Calculations on a-Sn0.6Zn0.25W0.15O1.9 with r2SCAN+rVV10 (remark: a learned potential made the glass) yield a density of 6.426 g/cm³, a Young's modulus of 97.2 GPa, a mean coordination of the cations of 5.50, a mean bond length of 2.025 Å and a formation energy of -1.80 eV/atom.
Calculations on a-As29Ge36Te35 with r2SCAN+rVV10 (remark: a learned potential made the glass) yield a density of 5.325 g/cm³, a Young's modulus of 31.1 GPa, a mean coordination of 3.01, a mean bond length of 2.589 Å and a formation energy of 0.0771 eV/atom.
Calculations on amorphous As41S59 with a learned potential yield a density of 3.002 g/cm³, a number density of 36.43 atoms/nm³ and a mean coordination of 2.414.
With r2SCAN+rVV10, we obtain for amorphous La57Ti43 oxide (remark: a learned potential made the glass) a density of 5.450 g/cm³, a Young's modulus of 95.4 GPa, a mean coordination of the cations of 6.50, a mean bond length of 2.302 Å and a formation energy of -3.63 eV/atom.
Calculations on a-Zr0.36Hf0.35La0.29O1.855 with r2SCAN+rVV10 (remark: a learned potential made the glass) yield a density of 6.911 g/cm³, a Young's modulus of 118 GPa, a mean coordination of the cations of 6.50, a mean bond length of 2.236 Å and a formation energy of -3.72 eV/atom.
With DFT (r2SCAN), we obtain for B24Ta24W52 amorphous alloy (remark: a learned potential made the glass) a density of 16.34 g/cm³, a mean coordination of 12.0, a mean bond length of 2.746 Å and a formation energy of 0.0432 eV/atom.
With r2SCAN+rVV10, we obtain for a-Ge28Sb34Se38 (remark: a learned potential made the glass) a density of 5.291 g/cm³, a Young's modulus of 30.8 GPa, a mean coordination of 2.97, a mean bond length of 2.615 Å and a formation energy of -0.0509 eV/atom.
With r2SCAN+rVV10, we obtain for a-Zr0.53Ta0.32Nb0.15O2.235 (remark: a learned potential made the glass) a density of 6.191 g/cm³, a Young's modulus of 112 GPa, a mean coordination of the cations of 6.18, a mean bond length of 2.065 Å and a formation energy of -3.33 eV/atom.
Calculations on a-As6Sb17Se57Te20 with r2SCAN+rVV10 (remark: a learned potential made the glass) yield a density of 5.100 g/cm³, a Young's modulus of 18.0 GPa, a mean bond length of 2.600 Å and a formation energy of -0.0356 eV/atom.
With r2SCAN+rVV10, we obtain for amorphous Si81Mg19 oxynitride with 69% N (remark: a learned potential made the glass) a density of 2.930 g/cm³, a Young's modulus of 194 GPa, a mean coordination of the cations of 4.19, a mean bond length of 1.810 Å and a formation energy of -1.62 eV/atom.
Calculations on a-Ge26In11Se63 with r2SCAN+rVV10 (remark: a learned potential made the glass) yield a density of 4.637 g/cm³, a Young's modulus of 23.0 GPa, a mean coordination of 2.93, a mean bond length of 2.482 Å and a formation energy of -0.297 eV/atom.
With r2SCAN+rVV10, we obtain for a-SiAlBOxNy (Si:Al:B = 66:22:12, O:N = 82:18) (remark: a learned potential made the glass) a density of 2.497 g/cm³, a Young's modulus of 99.5 GPa, a mean coordination of the cations of 3.89, a mean bond length of 1.656 Å and a formation energy of -2.54 eV/atom.
Calculations on a-Si0.5Al0.29B0.21O1.75 with r2SCAN+rVV10 (remark: a learned potential made the glass) yield a density of 2.267 g/cm³, a Young's modulus of 62.2 GPa, a mean coordination of the cations of 3.86, a mean bond length of 1.627 Å and a formation energy of -2.91 eV/atom.
Calculations on a-In0.36Sn0.34Si0.3O1.82 with r2SCAN+rVV10 (remark: a learned potential made the glass) yield a density of 5.353 g/cm³, a Young's modulus of 97.4 GPa, a mean coordination of the cations of 5.20, a mean bond length of 1.998 Å and a formation energy of -2.12 eV/atom.
With r2SCAN+rVV10, we obtain for a-Ge50Se29Te21 (remark: a learned potential made the glass) a density of 5.109 g/cm³, a Young's modulus of 29.3 GPa, a mean coordination of 3.00, a mean bond length of 2.580 Å and a formation energy of -0.0374 eV/atom.
With r2SCAN+rVV10, we obtain for amorphous Si63Mg22Zr15 oxide (remark: a learned potential made the glass) a density of 2.910 g/cm³, a Young's modulus of 80.9 GPa, a mean coordination of the cations of 4.38, a mean bond length of 1.806 Å and a formation energy of -3.06 eV/atom.
With r2SCAN+rVV10, we obtain for a-Al0.42Hf0.37Zr0.21O1.79 (remark: a learned potential made the glass) a density of 6.422 g/cm³, a Young's modulus of 145 GPa, a mean coordination of the cations of 5.78, a mean bond length of 2.012 Å and a formation energy of -3.51 eV/atom.
With r2SCAN+rVV10, we obtain for amorphous Si33S67 (remark: a learned potential made the glass) a density of 1.765 g/cm³, a Young's modulus of 11.1 GPa, a mean coordination of 2.66, a mean bond length of 2.138 Å and a formation energy of -0.600 eV/atom.
With r2SCAN+rVV10, we obtain for a-Ta0.75Ti0.15Ba0.1O2.275 (remark: a learned potential made the glass) a density of 6.947 g/cm³, a Young's modulus of 88.4 GPa, a mean coordination of the cations of 5.96, a mean bond length of 2.079 Å and a formation energy of -3.12 eV/atom.
Calculations on amorphous Al59Si16Ba14Sc11 oxide with r2SCAN+rVV10 (remark: a learned potential made the glass) yield a density of 3.521 g/cm³, a Young's modulus of 105 GPa, a mean coordination of the cations of 5.00, a mean bond length of 2.050 Å and a formation energy of -3.27 eV/atom.
With r2SCAN+rVV10, we obtain for a-As5Se86Te9 (remark: a learned potential made the glass) a density of 4.374 g/cm³, a Young's modulus of 12.6 GPa, a mean coordination of 2.09, a mean bond length of 2.416 Å and a formation energy of 0.0846 eV/atom.
With DFT (r2SCAN), we obtain for Co12Fe74Nb14 amorphous alloy (remark: a learned potential made the glass) a density of 7.997 g/cm³, a mean coordination of 12.7, a mean bond length of 2.637 Å and a formation energy of 0.116 eV/atom.
Calculations on a-Si0.74B0.26O1.87 with r2SCAN+rVV10 (remark: a learned potential made the glass) yield a density of 2.170 g/cm³, a Young's modulus of 54.6 GPa, a mean coordination of the cations of 3.74, a mean bond length of 1.569 Å and a formation energy of -2.85 eV/atom.
Calculations on amorphous Fe59B20Y14Ga7 with DFT (r2SCAN) (remark: a learned potential made the glass) yield a density of 6.512 g/cm³, a mean coordination of 11.5, a mean bond length of 2.621 Å and a formation energy of -0.0270 eV/atom.
With r2SCAN+rVV10, we obtain for a-Hf0.55Nb0.45O2.225 (remark: a learned potential made the glass) a density of 6.983 g/cm³, a Young's modulus of 119 GPa, a mean coordination of the cations of 6.19, a mean bond length of 2.056 Å and a formation energy of -3.30 eV/atom.
Calculations on a-In0.62Zn0.21W0.17O1.65 with r2SCAN+rVV10 (remark: a learned potential made the glass) yield a density of 6.841 g/cm³, a Young's modulus of 94.9 GPa, a mean coordination of the cations of 5.42, a mean bond length of 2.086 Å and a formation energy of -1.87 eV/atom.
With r2SCAN+rVV10, we obtain for a-Ta0.94Ba0.06O2.41 (remark: a learned potential made the glass) a density of 7.115 g/cm³, a Young's modulus of 74.7 GPa, a mean coordination of the cations of 5.78, a mean bond length of 2.038 Å and a formation energy of -3.04 eV/atom.
Calculations on a-Sc0.29Hf0.27La0.27Al0.17O1.635 with r2SCAN+rVV10 (remark: a learned potential made the glass) yield a density of 6.126 g/cm³, a Young's modulus of 111 GPa, a mean coordination of the cations of 5.99, a mean bond length of 2.191 Å and a formation energy of -3.68 eV/atom.
Calculations on a-SiYOxNy (Si:Y = 61:39, O:N = 86:14) with r2SCAN+rVV10 (remark: a learned potential made the glass) yield a density of 3.724 g/cm³, a Young's modulus of 101 GPa, a mean coordination of the cations of 5.00, a mean bond length of 1.999 Å and a formation energy of -3.03 eV/atom.
With r2SCAN+rVV10, we obtain for a-Zr0.17Te0.83O2 (remark: a learned potential made the glass) a density of 5.436 g/cm³, a Young's modulus of 50.3 GPa, a mean coordination of the cations of 4.44, a mean bond length of 1.998 Å and a formation energy of -1.53 eV/atom.
Calculations on a-Ge13Se42Te45 with r2SCAN+rVV10 (remark: a learned potential made the glass) yield a density of 5.018 g/cm³, a Young's modulus of 18.3 GPa, a mean coordination of 2.40, a mean bond length of 2.574 Å and a formation energy of -0.00877 eV/atom.
Calculations on a-Ga12S23Si6Te59 with a learned potential yield a density of 4.729 g/cm³, a number density of 30.71 atoms/nm³ and a mean coordination of 2.605.